compound, symmetry, system, method, remark, result
Fe₄Co₃NiB₄, No. 38, -, MS1, doubtful: it includes the strain energy of another functional's geometry, ΔH_f -0.22 eV/atom
Sc₂NbSbO₈, No. 65, on the lattice of Sc2BiSbO8, DFT-PBEsol, -, polycrystalline shear wave velocity 4.237 km s⁻¹; Debye characteristic temperature from elastic data 606.1 K